DFT-r2SCAN predicts that an O atom (bonded to 2 In and 1 Ga; 2.79 Å from the defect) at interstitial H (charge -1; as H on metal; nearest metals In at 1.8 Å, Ga at 3.0 Å, Ga at 3.0 Å, In at 3.0 Å and Zn at 3.1 Å) in low-density a-InGaZnO4 (ρ = 4.75 g/cm³) (remark: such values missed their lab check; a learned potential made the glass; usually not the lowest form at this charge) has a ¹⁷O quadrupole coupling constant (C_Q) of -3.21 MHz and an EFG asymmetry parameter η of 0.88.
LAK on r2SCAN geometries predicts that an O atom (bonded to 1 Ga and 2 Zn at 1.82 to 1.96 Å) in amorphous In-Ga-Zn oxide (In:Ga:Zn = 4:2:3) (defect-free, quenched sample 4) (remark: such values missed their lab check; a learned potential made the glass) has a ¹⁷O quadrupole coupling constant (C_Q) of 5.37 MHz.